formula & functional & remark & segregation energy relative to the most stable site in bulk Mo (negative = favourable) [eV] \\
\hline
diffusion of rhenium along the Σ5 (210)[001] symmetrical tilt grain boundary in body-centered cubic molybdenum & RPBE & the same calculation in r2SCAN missed its lab check; may depend on the cell's width & -0.30 \\